First-principles data

Formula, Symmetry, System, Functional, Result
HfWV2O8, "Cmmm, #65", spins alternating (001) planes, DFT (PBE), magnetic moment 0.00 μB/atom
ordered PdTe0.5Se0.5S, -, 2D form, DFT (PBE), lattice constant a 5.695 Å; lattice constant b 5.861 Å; mean distance to the nearest neighbour 2.348 Å; height between the outermost atoms 1.607 Å; shortest distance from Se to its first shell of neighbours 2.292 Å; longest distance from Se to its first shell of neighbours 2.460 Å
ordered Ca3Si0.5Ge0.5N, "Fm-3m, #225", -, DFT-LDA, formation energy -0.90 eV/atom
RbInTe2, I4/mcm, -, r2SCAN meta-GGA, melting point 933.7 K